Computed values

triclinic C15H11NO (P-1, triclinic) was studied in HSE06, where its computed band-gap energy equals 3.33 eV.
monoclinic NaGeO(AsO4) (C2/c, monoclinic) was studied in r2SCAN, where its nearest-neighbour As–O distance equals 1.69 Å, its nearest-neighbour Ge–O distance equals 1.79 Å and its nearest-neighbour Na–O distance equals 2.26 Å.
Ti4Sb2P (Pbam) was studied in r2SCAN, where its computed fundamental gap including spin–orbit effects equals 0.00 eV.
FePO4 (Pc) was studied in r2SCAN+U shifted to the HSE06 gap, where its direct optical absorption onset E_onset at 1 μm⁻¹ equals 4.38 eV, its computed onset–gap separation (E_onset − E_gap) equals 0.02 eV, its direct optical absorption onset E_onset at 10 μm⁻¹ equals 4.44 eV, its absorption coefficient at 589 nm from direct transitions equals 0.00 per μm and its photovoltaic efficiency limit of a 0.5 μm film from direct optical transitions equals 0.0 %.
monoclinic Mg8Rh2Ir (C2/m, monoclinic) was studied in r2SCAN, where its ΔH_f equals -0.34 eV atom⁻¹.
orthorhombic Y3PdSi3 (Imm2, orthorhombic) was studied in r2SCAN, where its average net Bader charge per Y atom equals 1.63 e, its average net Bader charge per Pd atom equals -1.45 e and its average net Bader charge per Si atom equals -1.15 e.
Within r2SCAN+rVV10, trigonal Ba6IrP (P-31m, trigonal) is found to have a net magnetization of 0.021 T and a spin polarization ratio at the Fermi level of -6 %.
MoSb2S (C2/m) was studied in r2SCAN, where its Mo 4d orbital occupancy per atom equals 5.3, its centre of gravity of the occupied Mo 4d states with respect to the Fermi energy equals -3.27 eV, its Sb 5s orbital occupancy per atom equals 1.7, its centre of gravity of the occupied Sb 5s states with respect to the Fermi energy equals -9.53 eV, its Sb 5p orbital occupancy per atom equals 3.2 and its centre of gravity of the occupied Sb 5p states with respect to the Fermi energy equals -3.27 eV.